Computed values

| Crystal | Space group | Case | Theory | Remark | Result |
|---|---|---|---|---|---|
| Co on Ru(0001)-supported pseudomorphic bilayer Cu (one adatom) | - | - | r2SCAN+rVV10 | not checked against measurements; the added element's arrangement is assumed | E_d (hopping, easiest direction) 0.077 eV; activation energy for adatom exchange with a surface atom 0.394 eV |
| orthorhombic Sb2Se3 | Pnma | S substituting for Se (S_Se), 4c Wyckoff site, 3 Sb neighbors, mean distance 2.76 Å | DD-RSH-CAM | - | shortest S–Se bond length, q = +2 2.24 Å; distance of the S atom from the lattice site, charge +2 0.88 Å |
| a bilayer of GaSe-type Ga2SeTe (Se-Ga-Ga-Te from the bottom) in AbbA CbbC stacking | - | sites lettered from the bottom, anions in capitals | rev-vdW-DF2 | not checked against measurements; sensitive to the choice of valence shells | energy relative to AbbA BaaB stacking -5.67 meV per unit cell; d_int (distance between the layers' facing atomic planes) 3.258 Å |
| α-AlF3 | R-3c | Ni interstitial (Ni_i) | r2SCAN | a lower state may be missing | m_loc(Ni), q = -1, PAW-sphere projection 0.95 μB |
| amorphous GaZnO_x (Ga/Zn = 2/1) | - | Ga atom (bonded to 4 O and 1 H; to 4 O without the defect; 1.94 Å from the defect) at an O vacancy with two H 3.4 and 5.8 Å away (charge +2; as one H on metal and a hydroxyl; the missing O was bonded to 2 Ga and 1 Zn; the metals nearest to the vacant site are Ga at 1.7 Å, Ga at 2.0 Å, Zn at 2.2 Å, Ga at 3.3 Å and Zn at 3.4 Å) | LAK on r2SCAN geometries | such values missed their lab check; a learned potential made the glass; includes a lasting rearrangement of the glass; the sign means little, as η is near 1 | gallium-71 quadrupolar coupling C_Q 14.3 MHz |
| diamond-cubic Ge | - | Si–Ga complex (Si_Ge–Ga_Ge), at the measured lattice, charge -1, C3v symmetry, local vibrational mode: the highest of 2, mainly a stretch of Ga-Si | RPBE | - | harmonic mode frequency ω (64-site supercell, Brillouin zone sampled at one point) 395 cm^-1 |
| amorphous Si2N2O with 1.7 NH2, 3.4 OH and 3.4 NH per nm² | - | etch step (*NH)(*O)SiF2 + HF(g) + NH3(g) → (*NH)SiF3 + *OH + NH3(g) (HF breaking the Si-O back bond, with NH3 as the proton's relay; once the site has reacted with 1 HF), at the Si that starts bonded to F at 1.58, F at 1.60, O at 1.62 and N at 1.68 Å, whose 1.62 Å bond breaks, 1.18 nm² cell | r2SCAN+rVV10 | not checked against measurements; a better way to the gas may need less; its edge-sharing tetrahedra may be unusually reactive; one patch of a glass that a learned potential made; one site of one small amorphous model; the surface is metastable, as it has a lower form | E_des of the gaseous product 0.30 eV |
| (0001) β-Si3N4 bearing 6.0 Si-H bonds and 6.0 NH groups per nm² | - | etch step (*N)2(*NH)SiH + HF(g) → (*N)2(*NH)SiF + H2(g) (HF replacing H), in-plane cell area of 1.50 nm² | r2SCAN+rVV10 | - | Si-F distance at the transition state (a bond that the reaction forms) 2.02 Å; H-H distance at the transition state (a bond that the reaction forms) 0.93 Å; scissile F–H bond length in the transition structure 1.22 Å; scissile Si–H bond length in the transition structure 1.70 Å; ν_imag(TS) (lower bound) 822 cm^-1 |
| amorphous 2:1:2 indium-gallium-zinc oxide | - | hydroxyl's O at interstitial H (charge +1) | r2SCAN with a full core hole | such values missed their lab check; a learned potential made the glass; some sites aren't minima in HSE06; some sites include a lasting rearrangement of the glass | ΔE_onset at the O K absorption edge (same atom, with defect minus without), mean over 28 sites 1.76 eV; shift in the O K-edge onset energy relative to the same atom in the defect-free structure, lowest value among 28 sites 1.05 eV; O K-edge absorption onset shift relative to the same atom without the defect, maximum over 28 sites 2.55 eV; 1σ dispersion of the change in onset position of the oxygen K absorption edge over 28 sites 0.43 eV; ΔE_onset(O K-edge), defect minus pristine at the same atom, mean of 4 sites bonded to 2 In 1.81 eV; O K-edge onset shift relative to the same atom without the defect, averaged over the 3 sites bonded to 2 In and 1 Ga 1.72 eV |
| the reaction Ni(CO)3* → Ni(CO)2* + CO* on Al-terminated Ni2Al3(10-11) | - | - | optB88-vdW//rev-vdW-DF2 | the same calculation in rev-vdW-DF2 missed its lab check; a bond is so stretched that an adsorbate may be little more than its pieces | activation barrier relative to the adsorbed reactant 0.27 eV |
| α-cristobalite SiO2(101) with 4.9 single silanols per nm² | - | gain peak (mostly the antisymmetric C-H stretch of CH2 bonded to C and Ru) in the infrared difference spectrum (after less before, reacting groups only, field normal to the surface, 20 cm-1 line width) of the step O-H* + Ru(EtCp)(dmpd) → O-Ru(dmpd)* + EtCpH (dmpd = 2,4-dimethylpentadienyl), 1.6 nm² cell | r2SCAN+rVV10 | not checked against measurements; the product may have lower forms | height-matched single-line IR intensity gained per simulation cell 2.3 km/mol |
| FE BaTiO3 (tetragonal, P4mm, (001) orientation) contacted on both sides by VN(001) electrodes shorted together | - | 16 cation planes thick, ending in TiO2 below and BaO above, rock-salt VN strained to fit the film, abrupt single-domain model, polarized away from the top interface | r2SCAN+rVV10 | not checked against measurements; carriers spilled into the film in r2SCAN+rVV10, so barriers and fields reflect a pinned band edge, not the interface | out-of-plane zero-field polarization of the structure at the film center 36.4 μC/cm²; electric displacement at the centre of the film 36.9 μC/cm² |
| substitutional In_Si near the interface of Si3N4 with an Si(001) substrate | - | z = 3.9 Å into Si, with z = 0 at interface 1 | HISS | one site in one model; shallow levels aren't counted | thermodynamically stable charge state with the Fermi level at the Si valence band maximum 1 e; q at E_F = E_CBM of Si -1 e |
| adsorbate-free In2O3(111) in the bixbyite structure | - | Cl atom (bonded to Hf, and to In of the surface) of intact adsorbed HfCl4, adsorbate coverage of 0.56 per nm² | r2SCAN on r2SCAN+rVV10 geometries | partly dissociated, with a bond stretched by over 18%; at best metastable, as a reacted form is lower | ground-state QTAIM charge of Cl -0.70 e; Cl Bader charge (core-hole state, incl. hole charge) -0.01 e; core-hole-induced increase in the adsorbate's Bader electron count (overestimates CT) 0.23 |
| GaN | P63mc | Be on Ga's site at the threading screw (c-type) dislocation, Burgers vector [0001], line along [0001], lowest core structure found, one defect per 10.4 Å of line | HSE06 on r2SCAN geometries | not checked against measurements | stable q (core site, E_F − E_V = E_g/2) 1 e; most stable charge state in the bulk with the Fermi level at mid-gap -1 e; charge transition level ε(+1/-1) at the dislocation core, relative to the bulk VBM 1.96 eV; bulk defect level (0/-1) above E_v 0.39 eV |
| 4H-SiC | P63mc | B–Al complex (B_C–Al_Si), 4H polytype, charge +1, spin 1/2, on the hexagonal site of Si and the quasi-cubic site of C, about Cs symmetry, nucleus: C with 4 Si at 1.87 to 1.90 Å, 3.13 Å from the atom with the most spin, mean of 2 alike | r2SCAN on HSE06 geometries | this charge is never the stable one; probably depends on the cell's size; a mean over unlike nuclei or directions; in a test radical the isotropic part was over 25% off the all-electron value | isotropic ¹³C hyperfine coupling constant 8.59 MHz; ¹³C anisotropic hyperfine parameter b (A∥ = a + 2b) 6.09 MHz |